DFT results

[PET-MAD-S 1.6 (machine-learned potential)] PbTiO2S (P4/mmm): mean atomic volume = 15.3 Å3/atom